crystal, symmetry, case, method, remark, result
4H-carborundum, -, Ga_{Si}–Sc_{Si} complex, r2SCAN meta-GGA, -, "complex binding energy ((Ga_{Si}-Sc_{Si})⁰ from Ga_{Si}⁰ + Sc_{Si}⁰, isolated defects minus complex) 0.22 eV; complex binding energy ((Ga_{Si}-Sc_{Si})¹⁻ from Ga_{Si}¹⁻ + Sc_{Si}⁰, isolated defects minus complex) 0.22 eV; complex binding energy ((Ga_{Si}-Sc_{Si})²⁻ from Ga_{Si}¹⁻ + Sc_{Si}¹⁻, isolated defects minus complex) -0.48 eV"
monoclinic MgZn₂(AsO₄)₂, No. 14, Hᵢ, r2SCAN with HSE06 band edges, -, emission FWHM at 300 K for hole capture in charge state -1 0.75 eV
monoclinic In₃AlN₄, No. 8, V_{Al}, HSE06 hybrid DFT, -, (3+/1+) level relative to the valence band maximum 0.57 eV; (3+/1+) level's depth below the conduction band minimum 0.84 eV; (1+/0) level relative to the valence band maximum 1.40 eV; (1+/0) level's depth below the conduction band minimum 0.01 eV
cubic K₂LiGaF₆, No. 225, "O_{F}, in the growth that favours it most", r2SCAN with HSE06 band edges, -, defect formation enthalpy with the Fermi energy at midgap 1.79 eV
marcasite-type osmium ditelluride, -, "O_{Te}, in the growth that favours it most", r2SCAN with HSE06 band edges, further charges may be stable, ΔEf(q = +3) with the Fermi energy at the VBM 3.48 eV; ΔEf(q = +2) with the Fermi energy at the VBM 3.42 eV; ΔEf(q = +1) with the Fermi energy at the VBM 3.52 eV; ΔEf(q = 0) with the Fermi energy at the VBM 3.48 eV; ΔEf(q = -1) with the Fermi energy at the VBM 4.42 eV; ΔEf(q = -3) with the Fermi energy at the VBM 6.70 eV
monoclinic InGeS₃, No. 12, -, HSE06 hybrid DFT, -, calculated band gap of the monolayer 1.71 eV
orthorhombic MgGaF₅, No. 20, "(010) surface, terminated by a half-occupied layer of F over Ga", r2SCAN meta-GGA, -, occupied surface-state energy relative to the VBM 1.50 eV; azimuthally averaged tensile surface stress 0.0 N/m
monoclinic LaNiGa, No. 14, "(001) surface, terminated by LaGa over Ni", r2SCAN meta-GGA, -, azimuthally averaged tensile surface stress 1.0 N/m
DyNbO4, I41/a, Zr on Dy's site, r2SCAN with HSE06 band edges, further charges may be stable, number of unpaired non-4f electrons (q = +1) 0.00; number of unpaired non-4f electrons (q = 0) 1
monoclinic NaSi (sodium monosilicide), No. 15, "V_{Si}, site 8f at 0.06 0.2 0.69, in the growth that favours it most", r2SCAN with HSE06 band edges, -, ΔEf(q = +2) with the Fermi energy at the VBM 0.33 eV; ΔEf(q = +1) with the Fermi energy at the VBM 0.50 eV; ΔEf(q = 0) with the Fermi energy at the VBM 1.12 eV; ΔEf(q = -1) with the Fermi energy at the VBM 2.58 eV; ΔEf(q = -2) with the Fermi energy at the VBM 4.33 eV
WNi6Ga, P4/mmm, -, r2SCAN meta-GGA, -, ΔEf -0.16 eV per atom
Ca5InAl2, I4/mcm, "(101) surface, ending in half a plane of Ca over Al, Ca and Ca", r2SCAN meta-GGA, -, electron work function 3.10 eV